First-principles data

Calculations on Pt$_5$V$_{11}$ in P$\bar{4}$m2 with DFT (PBE) yield a ΔE$_f$ of -0.44 eV per atom.

With r2SCAN+U, we obtain for CrMn$_2$O$_4$ in Imma a volume per atom of 11.0 Å³/atom.